Crystal & Space group & Theory & Remark & Softest optical mode frequency at q = 0 (negative if unstable) [cm-1] \\
\hline
AlSc3N4 & Pmmm & GGA-PBEsol & doubtful & 102.2 \\